- LiAg3 [P63/mmc]: MS2 density of states at the Fermi level 0.312 states/eV per atom
- Sn2ZrTe3S2Se [P3m1]: LDA density of states at the Fermi level 0.313 states/eV per atom
- IrTe2 [P-3m1]: rVV10 density of states at the Fermi level 0.670 states/eV per atom, mean Fermi velocity 5.200 10⁵ m/s
- CdI2-type RhTe2: r2SCAN+rVV10 density of states at the Fermi level 0.593 states/eV per atom, mean Fermi velocity 5.818 10⁵ m/s
- ordered Sn0.5Ge0.5 [F-43m], pressure: 6 GPa: revPBE density of states at the Fermi level 0.009 states/eV per atom
- ordered Hf0.5Ti0.5N [P-3m1], same cell size and shape as HfMoN2: r²SCAN density of states at the Fermi level 0.535 states/eV per atom, mean Fermi velocity 4.096 10⁵ m/s
- AlVRe2 [F-43m], uniaxially strained by -1.5% along [001]: PBE density of states at the Fermi level 0.917 states/eV per atom, mean Fermi velocity 3.764 10⁵ m/s
- rutile VO2 [P42/mnm]: LDA+U density of states at the Fermi level 0.528 states/eV per atom, spin polarisation near the Fermi level 100 %, largest spin moment on one atom 1.134 μB
- MgP2ZrS6, isolated sheet: LDA density of states at the Fermi level 0.521 states/eV per atom
- PdPtGe2 [P4mm], started as P4mm: r²SCAN density of states at the Fermi level 0.150 states/eV per atom
- CuGaTi2O6 [P4/mmm]: PBE density of states at the Fermi level 0.622 states/eV per atom, spin polarisation near the Fermi level -39.17 %, largest spin moment on one atom 0.102 μB
- Fe2CoPd [P4/mmm]: r2SCAN+rVV10 density of states at the Fermi level 0.855 states/eV per atom, spin polarisation near the Fermi level -68.41 %, largest spin moment on one atom 3.008 μB